| Formula | Symmetry | Method | Shear modulus [GPa] | Elastic modulus [GPa] | Poisson's ratio σ | ρ_calc [g/cc] | Bulk modulus [GPa] | Universal elastic anisotropy index |
|---|---|---|---|---|---|---|---|---|
| Hf3NbO | Pm-3m | r2SCAN | 80.6 | 207 | 0.29 | 12.2 | 162 | 0.60 |